At the DFT-PBE level, cubic CaCsCl3 (biaxial ε_∥ = +3%, (110) plane) shows a theoretical bandgap of 5.14 eV.
According to HSE06@PBE, GeF2 in P2_12_12_1, no. 19 (biaxial ε_∥ = -4.5%, (100) plane) has a theoretical bandgap of 5.09 eV.
At the hybrid DFT (HSE06) level, Ag2HfMoF12 in Cmmm (remark: doubtful: the step to a band edge, which was taken from another method's bands, may not hold here) shows a theoretical bandgap of 0.76 eV.
According to DFT-PBEsol, IrPt3Ni4Si8 in Pm (+0.8% uniaxial strain along [100]) has a theoretical bandgap of 0.00 eV.
At the DFT (r2SCAN) level, KScSn2O6 in Amm2 (on the lattice of KScTi2O6) shows a theoretical bandgap of 3.60 eV.
According to LAK, GaFe3Mn3Si in R3m, no. 160 (uniaxial strain ∥ [0001]: +1.5%) has a theoretical bandgap of 0.00 eV.
According to hybrid DFT (HSE06), sinoite (Si2N2O) (+2% [100] uniaxial strain, lateral dimensions fixed) has a theoretical bandgap of 6.21 eV.
According to hybrid DFT (HSE06), CuAgLi4P2 in R3m, no. 160 has a theoretical bandgap of 1.46 eV.